A gold atom occupying an aluminum lattice site (Au_Al) in L12 TaAl3 (1 in every 24 substituted) was studied in LAK (remark: doubtful: it includes the strain energy of another functional's geometry), where its substitution energy equals -0.5 eV.
Within PBEsol, a selenium atom occupying an iodine lattice site (Se_I) in CsICl2 (No. 166) (1 in every 8 substituted) is found to have a substitution energy of 1.5 eV.
Si substituting for Ga (site 4 of 4) in Ga4Al4P3As5 (Pm) (1 in 8) was studied in PBEsol (remark: doubtful), where its substitution energy equals 1.2 eV.
Within PET-MAD-S 1.6 (machine-learned potential), a tin atom occupying a titanium lattice site (Sn_Ti) in ZrTi2N3 (No. 139) (1 in every 10 substituted) is found to have a substitution energy of 5.8 eV.
A tungsten atom occupying a niobium lattice site (W_Nb) in TiNbCN (No. 123) (1 in every 8 substituted) was studied in PBEsol, where its substitution energy equals 1.5 eV.
Hf substituting for Ta (3-fold site) in TaNbN2 (P-6) (1 in 9) was studied in PET-OMAD-S (machine-learned potential), where its substitution energy equals -0.6 eV.
A copper atom occupying a palladium lattice site (Cu_Pd) in PtPdSi (No. 119) (1 in every 8 substituted) was studied in PBE (remark: doubtful), where its substitution energy equals 1.0 eV.
Within PBE, a nitrogen atom occupying an oxygen lattice site (N_O) (site 1 of 8) in ordered Mg0.5Zn0.5O (No. 8) (1 in every 16 substituted) is found to have a substitution energy of 5.6 eV.
Within PET-OMat-S (machine-learned potential), N substituting for Si in Sn3Ge2Si (P3m1) (1 in 4) is found to have a substitution energy of 1.4 eV.
Within LAK, a tellurium atom occupying a selenium lattice site (Te_Se) (site 2 of 3) in SnSSe (No. 156) (1 in every 12 substituted) (remark: doubtful: it includes the strain energy of another functional's geometry) is found to have a substitution energy of 0.8 eV.
A gallium atom occupying a tin lattice site (Ga_Sn) in AgSnSe2 (No. 166) (1 in every 7 substituted) was studied in PBE, where its substitution energy equals 0.1 eV.
Pb substituting for In (next to 1 As and 3 Sb) in In3AsSb2 (P3m1) (1 in 12) was studied in MACE-MPA-0 (machine-learned potential), where its substitution energy equals 0.7 eV.